Computed values

Q: What does r²SCAN give for Ni6GaTe2 (I4mm, No. 107)?
A: The real dielectric function ε_1(633 nm) is -9.7 and the imaginary relative permittivity (2nk) at 633 nm is 19.

Q: What does r²SCAN give for W2Cr (Cmcm)?
A: The interband contribution to ε_2 at 3 eV is 22 and the interband contribution to ε_2 at 5 eV is 22.